Computed values

The reaction GaCH3(g) + H* → GaH(CH3)* (insertion in a surface bond) at a surface P atom on H-covered 2×2 GaP(001) surface (one H adsorbed on each dimer, 1.18 nm² slab cell) was studied in transition-state theory on ωB97M-V//r²SCAN+rVV10 (remark: not checked against measurements), where its log10 r (r in s⁻¹ per free site), from the gas phase at 1 Torr and 400 °C equals -0.2, its log10 r (r in s⁻¹ per free site), from the gas phase at 1 Torr and 550 °C equals 0.3, its log10 r (r in s⁻¹ per free site), from the gas phase at 1 Torr and 700 °C equals 0.7, its log10 of the rate coefficient in s⁻¹ for crossing the barrier out of the adsorbed state at 400 °C equals 7.2, its log10 of the rate coefficient in s⁻¹ for crossing the barrier out of the adsorbed state at 550 °C equals 8.2 and its log10 of the rate coefficient in s⁻¹ for crossing the barrier out of the adsorbed state at 700 °C equals 8.9.
Within DD-PBE0, interstitial O in amorphous In-Zn oxide (In:Zn = 1:5) (at a site where it rests at charge 0 as a peroxide ion, with O bonded to In at 2.19 Å, Zn at 2.32 Å, and O bonded to Zn at 1.99 Å, Zn at 2.02 Å, In at 2.34 Å) (remark: a learned potential made the glass; not checked against measurements, and a related check on crystals missed; one site in one model; includes a lasting rearrangement of the glass) is found to have a (0/2-) thermodynamic transition level below the conduction band edge of 1.37 eV and a (0/2-) thermodynamic transition level above the valence band edge of 1.39 eV.
Within PBEsol on HSE06 geometries, Ge on In's site next to N on O's site in bixbyite In2O3 (Ia-3) (charge +1, spin 1/2, on the In site with 6 O at a mean 2.18 Å, about C1 symmetry, nucleus: N with 1 Ge at 1.96 Å and 3 In at 2.21 to 2.50 Å, part of the defect and with the most spin) (remark: this charge is never the stable one) is found to have an isotropic ¹⁴N hfcc of 20.9 MHz, a ¹⁴N anisotropic hyperfine constant b (A∥ = a + 2b) of 31.9 MHz, a ¹⁴N quadrupole coupling constant e²qQ/h of 3.97 MHz and an integrated spin magnetization in the atom's Voronoi volume of 0.719 electrons.
Within ωB97M-V//ωB97X-D3(BJ), gaseous LaH(vinyl) (name: hydrido(vinyl)lanthanum) (remark: not checked against measurements) is found to have an adiabatic electron affinity of 0.66 eV.
Within rev-vdW-DF2, Al(N(CH3)2)(acac) adsorbed on Al/Sc-terminated Al3Sc(111) (acac: acetylacetonate) is found to have an Al-N bond length of the adsorbed species of 1.88 Å and a C-N bond length of the adsorbed species of 1.48 Å.
Within r²SCAN with HSE06 band edges, Ce incorporated on the Si sublattice in zincblende GeSi (atoms exchanged with reservoirs of the pure elements) (remark: not converged with the cell's size; not checked against measurements) is found to have a formation energy with the Fermi level at midgap of 1.98 eV and a most stable charge state with the Fermi level at midgap of 1 e.
gaseous Ru(CO)3(NMe3) (name: tricarbonyl(trimethylamine)ruthenium) was studied in binary-encounter-Bethe (BEB) theory on Hartree-Fock orbitals with an ωB97M-V threshold (remark: not checked against measurements; Hartree-Fock's electronic state may differ from DFT's), where its total electron impact ionisation cross-section at 8 eV equals 0.129 Å², its total electron impact ionisation cross-section at 10 eV equals 0.753 Å², its total electron impact ionisation cross-section at 12 eV equals 1.69 Å², its total electron impact ionisation cross-section at 15 eV equals 3.17 Å², its total electron impact ionisation cross-section at 20 eV equals 7.10 Å² and its total electron impact ionisation cross-section at 30 eV equals 14.4 Å².
Within r2SCAN, a Ga atom (bonded to 4 O; 3.85 Å from the defect) at an O vacancy holding one H (charge +1; as H on metal; the missing O was bonded to 3 In and 1 Zn; nearest metals In at 2.1 Å, In at 2.3 Å, In at 2.4 Å, Zn at 2.4 Å and Zn at 3.0 Å) in amorphous InGaZnO4 (remark: not checked against measurements; a learned potential made the glass; without the cell's charged background, about 0.2 eV higher per unit of positive charge; with the core hole its sign may differ) is found to have an initial-state chemical shift of the Ga 1s binding energy from its mean in the defect-free film of 0.22 eV and a ΔEB(Ga 1s, initial state) with respect to the same site in the defect-free cell of 0.13 eV.
Within ωB97M-V//PBE0-D3(BJ), the gas-phase reaction TiF4(OMe2) → TiF4 + Me2O (remark: not checked against measurements) is found to have a BDE_298 of 61.5 kJ/mol, a Gibbs energy change on reaction at 298 K and 1 bar of 19 kJ/mol, a Gibbs energy change on reaction at 500 K and 1 bar of -12 kJ/mol and a Gibbs energy change on reaction at 700 K and 1 bar of -41 kJ/mol.
Within optB88-vdW//rev-vdW-DF2, SiH2F adsorbed on Si-terminated t-MoSi2(112) (remark: the same calculation in rev-vdW-DF2 missed its lab check) is found to have an energy of formation from HF(g), SiH4(g) and H2(g) of -1.97 eV.
Within RPBE-D3//r²SCAN+rVV10, C2H6 adsorbed on amorphous SiO2 functionalized with Si-CH3 groups at 4.1 per nm² (molecular adsorbate, areal density 0.69 nm⁻²) (remark: not checked against measurements; one small patch, and a learned potential made the glass) is found to have an Ead (negative values indicate attraction to the surface) of -0.37 eV.
the gas-phase reaction Sc(Me-amd)Cp2 → ScCp2 + Me-amd (Me-amd: N,N'-dimethylacetamidinate) was studied in PBE0-D3(BJ) (remark: not checked against measurements), where its molar reaction enthalpy at 298 K equals 420.9 kJ/mol and its molar reaction entropy at 298 K, 1 bar equals 209 J/(mol K).
Ir incorporated on the Si sublattice in β-Si3N4 was studied in r²SCAN with HSE06 band edges (remark: spin-orbit coupling matters here, and is left out; less sure for a partly filled d or f shell; an unsure finite-size correction; the host's gap may be too narrow), where its (-/3-) thermodynamic transition level above the valence band edge equals 3.90 eV, its (-/3-) thermodynamic transition level below the conduction band edge equals 1.87 eV, its (3-/4-) thermodynamic transition level above the valence band edge equals 4.29 eV and its (3-/4-) thermodynamic transition level below the conduction band edge equals 1.48 eV.
Within LDA, tetragonal HfO2 (P42/nmc) whose cation sites are 12.5% La and 6.25% Ti and whose O sites are 3.12% vacant for charge compensation (relaxed lattice parameters and positions (zero stress), one Hf26La4Ti2O62 SQS, no configurational averaging) (remark: not checked against measurements; the tetragonal cell is distorted, and is tetragonal only on average) is found to have a shortest axis of the pseudocubic unit cell of 5.072 Å, a middle pseudocubic lattice parameter of 5.095 Å and a max(apc, bpc, cpc) of 5.121 Å.
H interstitial in an amorphous In-Ga mixed oxide (In:Ga = 3:1 by moles of metal) (+1 charge state, OH with O bonded to In×3 (2.18/2.25/2.29 Å), d(H···O) = 1.71 Å to the next O) was studied in r2SCAN (remark: a learned potential made the glass; this method's wavenumbers just missed their lab check), where its harmonic O-H stretching frequency equals 2928 cm^-1, its d(O–H) equals 1.007 Å and its net charge on H by Bader partitioning equals 0.62 e.
Ti incorporated on the B sublattice in zincblende BN was studied in r²SCAN with HSE06 band edges (remark: this method missed its lab check), where its highest stable defect charge state equals 1 e and its q_min (lowest stable charge state) equals -1 e.
Within harmonic transition-state theory on r²SCAN+rVV10//rev-vdW-DF2, the reaction SiH2OC(CF3)(CHC(CF3)(O))* → hfac* + SiH2* on Ir(211) (hfac: hexafluoroacetylacetonate) (remark: the same calculation in rev-vdW-DF2 missed its lab check on barriers) is found to have a log10(k_rev/s⁻¹) at 300 °C, per site at unit coverages of 1.9.
Within r²SCAN+rVV10, the reaction N(surface) + O2(g) → 2 O(surface) + 1/2 N2(g) on TiN(100) from a bare start, with 1.4 N per nm² substituted, each by 2 O (cell area 0.71 nm²) (remark: not checked against measurements; a rebuilt layer, which a real surface needn't reach) is found to have an integral reaction energy at this coverage, averaged from zero coverage of -5.55 eV.
wz-Ga0.75Sc0.25N with a cation-site La concentration of 2.08% (relaxed lattice parameters and positions (zero stress), one Ga35Sc12LaN48 SQS, no configurational averaging) was studied in HSE06 on r²SCAN+rVV10 geometries (remark: this method missed its lab check), where its calculated band gap Eg (counting any defect levels) equals 3.56 eV.
A surface Ni atom (bonded to 4 Si, and to Cl of the adsorbate; 0.2 Å above the adsorbate-free surface's top heavy atom) beside intact adsorbed TiCl4 on bare NiSi(010), in the setting Pnma, whose b is the shortest axis (coverage 0.89 per nm²) was studied in RPBE ΔSCF on r²SCAN+rVV10 geometries (remark: its lab check passed, but had no case like this; the thin slab distorts; the surface is metastable, as it has a lower form; may be in another magnetic state; its calibration, in a metal, may not carry over; at best metastable, as a reacted form is lower), where its Ni 2p3/2 binding energy (referenced to the Fermi level, calibrated to one measured line) equals 852.95 eV.
Within r²SCAN+rVV10, the reaction toluidine → C7H8N* + H* (by C-H scission; toluidine = p-toluidine) on bare Cu(111) surface (supercell area of 0.88 nm²) is found to have a C–H separation at the saddle point for the bond that breaks of 1.84 Å, a lower limit on the imaginary-mode wavenumber at the TS of 296 cm^-1 and a zero-point energy of the transition state less that of the separated reactants of -0.20 eV.
an isolated system of one neutral carbon atom and one neutral yttrium atom (ΔE = E_pair − ΣE_atom, lowest electronic state identified) was studied in scalar-relativistic MP2 (remark: not checked against measurements), where its E_int at R = 1.5 Å equals -0.628 eV and its E_int at R = 1.6 Å equals -2.091 eV.
the gas-phase reaction ZnCl(OEt) → ZnCl(OH) + C2H4 was studied in CCSD(T)//PBE0-D3(BJ) (remark: not checked against measurements), where its enthalpy change of the reaction at 298 K equals 48.9 kJ/mol.
Mn at the Σ3 (111)[1-10] symmetric tilt grain boundary in bcc Mo (substituting for Mo, 2.91 solute atoms per nm²) was studied in r2SCAN, where its minimum Mn-Mo distance equals 2.36 Å, its Bader-analysis charge state of the manganese solute (negative = electrons gained) equals -0.19 e and its normal expansion relative to the clean grain boundary equals -0.15 Å.
Within HSE06 on r²SCAN+rVV10 geometries, Al0.67Sc0.33N:Lu (2.08 cat%), layered hexagonal structure with the layers fixed flat (relaxed lattice parameters and positions (zero stress), one Al31Sc16LuN48 SQS, no configurational averaging) (remark: not checked against measurements) is found to have a ΔE_VBM with respect to the wurtzite phase (aligned at anion sites) of 1.30 eV and a CBM offset from the wurtzite phase with alignment at the anions of -0.69 eV.
Within r2SCAN, zinc blende AlN with Ca on 8.33% of the cation sites and Hf on 8.33% of the cation sites (stress-free, one quasi-random Al40Ca4Hf4N48 cell) (remark: not checked against measurements) is found to have a unit-cell dimension a of 4.486 Å.
the gas-phase dissociative ionization e⁻ + Ge2H4 → GeH2⁺ (as loosely held pieces) + GeH2 + 2 e⁻ (parent molecule: digermene) was studied in B2GP-PLYP-D3(BJ)//ωB97X-D3(BJ) (remark: not checked against measurements), where its thermochemical threshold Eth(0 K) equals 10.68 eV.
Within LDA on r²SCAN+rVV10 geometries, a polar Pca2_1 Hf0.5Zr0.5O2(111) slab between the N faces of two WN(0001) electrodes shorted together (6 cation layers thick, ordered alloy, NiAs-type WN strained to match the film, abrupt interfaces, single domain, polarization relative to cubic fluorite) (remark: the same calculation in r2SCAN+rVV10 missed its lab check; an electrode reconstructed; includes any change in the interface's bonding) is found to have an electron barrier change ΔΦn upon polarization switching (away from the electrode minus toward it) of -0.56 eV.
charge-compensated Al-doped tetragonal ZrO2 (P42/nmc) with Al on 12.5% of cation sites and vacancies on 3.12% of O sites (relaxed lattice parameters and positions (zero stress), one Zr28Al4O62 SQS, no configurational averaging) was studied in HSE06 on r²SCAN+rVV10 geometries (remark: the same calculation in r2SCAN+rVV10 missed its lab check; the polar phase is strongly distorted; the tetragonal cell is distorted, and is tetragonal only on average), where its energy above the polar orthorhombic phase (Pca2_1) equals -29.4 meV per formula unit.
Within r2SCAN, an In atom (bonded to 6 O; 2.85 Å from the defect) at interstitial H (charge -1; as H on metal; nearest metals In at 1.8 Å, In at 2.1 Å, In at 2.8 Å, In at 2.8 Å and In at 2.8 Å) in a-In–Ga–Zn–O with cation ratio In:Ga:Zn = 10:1:1 (remark: not checked against measurements; a learned potential made the glass; usually not the lowest form at this charge; without the cell's charged background, about 0.2 eV higher per unit of positive charge; with the core hole its sign may differ) is found to have an initial-state chemical shift of the In 1s binding energy from its mean in the defect-free film of -0.14 eV and a ΔEB(In 1s, initial state) with respect to the same site in the defect-free cell of 0.10 eV.
Within HSE06-D3(BJ)//r²SCAN+rVV10, the reaction Hf(acac)3* + F* → Hf vacancy + HfF(acac)3(g) at a top Hf atom (originally bonded to already come out onto the surface, 6.3 Å from its site, and has 6 F) on F-terminated m-HfO2(-111) (18.3 F nm⁻²) (1.31 nm² cell of a rebuilt version of the surface) (remark: not checked against measurements; crowded by its periodic images; the surface has many rebuilt forms, and lower ones may exist; the surface is metastable, as it has a lower form) is found to have an E_des(etch product) of 4.45 eV.
The reaction ZnCl2(py)* + 2 H* (on O) → Zn vacancy holding 2 H + ZnCl2(py)(g) (py = pyridine) at a top Zn atom (originally bonded to 3 O) on bare wurtzite ZnO(10-10) (1.34 nm² cell) was studied in r²SCAN+rVV10 (remark: not checked against measurements; a state may be metastable), where its E_des(etch product) equals 3.24 eV.